Mg5Ga12Al2 [C2/m] / DFT (r2SCAN) / field gradient Vzz (Al): 1.33 ×10²¹ V/m² / field gradient's asymmetry (Al): 0.22 / quadrupole coupling size (Al): 4.71 MHz / highest NQR line (Al): 1.40 MHz
YZnAl [Pnma, #62] / DFT (r2SCAN) / field gradient Vzz (Al): 1.72 ×10²¹ V/m² / field gradient's asymmetry (Al): 0.07 / quadrupole coupling size (Al): 6.10 MHz / highest NQR line (Al): 1.83 MHz
CaCuP [I41md, #109] / DFT (r2SCAN) / field gradient Vzz (Ca): 0.82 ×10²¹ V/m² / field gradient's asymmetry (Ca): 0.85 / quadrupole coupling size (Ca): 0.810 MHz / highest NQR line (Ca): 0.160 MHz / field gradient Vzz (Cu): 11.3 ×10²¹ V/m² / field gradient's asymmetry (Cu): 0.00
ZnSnF6 [P-31c] / DFT (r2SCAN) / field gradient Vzz (F): 13.8 ×10²¹ V/m² / field gradient's asymmetry (F): 0.22